Computed values

CaF2-type Al2Pt, uniaxial strain ∥ [111]: +2.4% / rVV10+SOC / lowest zone-center optical phonon frequency (negative if imaginary) 216.7 1/cm
tetragonal Au2BaBAs (I4mm) / r²SCAN / heat of formation -0.32 eV/atom
SnTiF6 (Fm-3m) / HSE / calculated minimum direct band gap 4.064 eV
Zr2TiPd3Zn6 (Imm2) / GGA-PBEsol / heat of formation -0.46 eV/atom